Calculated properties

| compound | symmetry | case | theory | remark | volume [Å³/atom] |
|---|---|---|---|---|---|
| tetragonal GaLi$_2$ScSe$_4$ | I-4, #82 | - | MACE-MPA-0 (machine-learned potential) | - | 26 |
| Pd3Zn | Pm-3m | +0.75% biaxial strain in the (001) plane | LDA | - | 14 |
| RbTcF<sub>6</sub> | Fm-3m, #225 | biaxial ε<sub>∥</sub> = +2%, (110) plane | r2SCAN | - | 26 |
| NaAgZnSnS<sub>4</sub> | I-4, #82 | - | mBEEF | - | 24 |
| NiSe<sub>6</sub>Br<sub>2</sub> | P-1, #2 | - | rVV10 | - | 27 |
| SnCl3 | C2/m | at 4 GPa | rVV10 | doubtful: the cells may differ in a second way, such as a distortion that only some of them made, so their differences needn't come from the stated change | 25 |
| B<sub>2</sub>Al<sub>5</sub>As<sub>4</sub>Sb<sub>3</sub> | R3m, #160 | - | PBEsol | - | 22 |
| Ti3AlC | Pm-3m | - | LDA | - | 14 |
| AgBi3S6 | P-1 | - | PBEsol | - | 24 |
| NiTe<sub>5</sub> | P2/m, #10 | - | PBEsol | - | 27 |
| In<sub>2</sub>Ga<sub>2</sub>S<sub>3</sub>Se | P3m1, #156 | at a pressure of 4.5 GPa | HSE06+D3 | - | 22 |
| In<sub>5</sub>AlP<sub>4</sub>Sb<sub>2</sub> | P3m1, #156 | under uniaxial strain of -0.75% in the [1-100] direction | SevenNet-l3i5 (machine-learned potential) | - | 28 |
| LaRhP | I4<sub>1</sub>md, #109 | under uniaxial strain of -2.4% in the [110] direction | optB88-vdW | - | 21 |
| Sn3Pt2S8Se2 | P3m1 | -0.5% uniaxial strain along [11-20] | rVV10 | - | 22 |
| KAlSi | P-6m2, #187 | - | r2SCAN+D4 | - | 28 |
| Li<sub>4</sub>OBr<sub>2</sub> | I4/mmm, #139 | under uniaxial strain of +0.75% in the [110] direction | r2SCAN | - | 15 |